Calculated properties

crystal	system	theory	remark	result
bare NiSi (010) substrate (Pnma axes, b < a, c)	surface Ni atom (bonded to 4 Si, and to Sn of the adsorbate; 0.1 Å above the adsorbate-free surface's top heavy atom) beside reacted Sn(NMe2)4 (split into C6H18N3Sn (on Ni and Si) and C2H6N (on Si)), adsorption density 0.44 nm⁻²	RPBE ΔSCF on r2SCAN+rVV10 geometries	its lab check passed, but had no case like this; the thin slab distorts; the surface is metastable, as it has a lower form; other products may be lower	E<sub>B</sub>(Ni 2p3/2) − E<sub>B</sub>(substrate Ni 2p3/2) -0.51 eV
adsorbate-free Ni(111)	surface Ni atom (bonded to 9 Ni, and to C of the adsorbate; 0.1 Å above the adsorbate-free surface's top heavy atom) beside the adsorbed product of the step ZnEt2 → ZnEt* + Et*, adsorption density 1.20 nm⁻²	RPBE ΔSCF on r2SCAN+rVV10 geometries	its lab check passed, but had no case like this; the product may have lower forms; about the mean of a spin-split line	E<sub>B</sub>(Ni 2p3/2) − E<sub>B</sub>(substrate Ni 2p3/2) -0.05 eV
adsorbate-free Rh(111)	Ni atom (in C3NiO3; bonded to 3 C, and to 3 Rh of the surface) of the adsorbed product of the step Ni(CO)4 → Ni(CO)3* + CO*, adsorption density 1.01 nm⁻²	PBEsol ΔSCF on r2SCAN+rVV10 geometries	not checked against measurements; the product may have lower forms; less sure for a transition metal in a compound	shift in Ni 2p3/2 core ionisation energy (binding energy plus adsorbate-free surface work function) relative to nickel attached to 4 C in Ni(CO)<sub>4</sub> gas -3.44 eV